Formula	Symmetry	Case	Functional	Result
Mo$_2$N	Pmmn	neutral v$_{Mo}$ (14-fold site), 24-atom host supercell	PBEsol	average DOS within approximately ±0.4 eV of the Fermi level 0.529 states/eV per atom
Ta8Nb5	P-1	-	HSE06	calculated energy gap 0.00 eV
tetragonal antiperovskite Cr$_3$NAs	-	-	r²SCAN+rVV10	calculated energy gap 0.00 eV
Fe$_3$Ta$_2$La	P4/mmm	-	optPBE-vdW	average DOS within approximately ±0.2 eV of the Fermi level 0.807 states/eV per atom
Ni$_4$TiP$_2$(001) surface	P4$_2$/mnm	t$_{film}$ = 8.8 Å	HSE06	calculated energy gap 0.00 eV
Mg$_6$SSe$_5$(010) surface	C2/m	t$_{film}$ = 5.7 Å	PBEsol	CBM depth below vacuum 4.41 eV
Lu$_2$O$_3$(0001) surface	R-3c	t$_{film}$ = 4.9 Å	HISS	ionization energy 4.71 eV
Al$_2$Ga$_3$NP$_4$(010) surface	Cm	t$_{film}$ = 5.6 Å	HSE06	ionization energy 6.04 eV